PBEsol + a Boltzmann size-effect model gives TaIr [Pmma, No. 51] ((011) single crystal, transport along [01-1], fully diffuse surface scattering (p = 0)) (remark: not checked against measurements; its bulk resistivity comes from a calculation that missed its lab check; the lattice has imaginary phonons at 295 K in one or more functionals) a resistivity of a 5 nm wide square wire at 295 K of 42.3 μΩ·cm, a resistivity of a 10 nm wide square wire at 295 K of 33.6 μΩ·cm and a resistivity of a 20 nm wide square wire at 295 K of 29.5 μΩ·cm.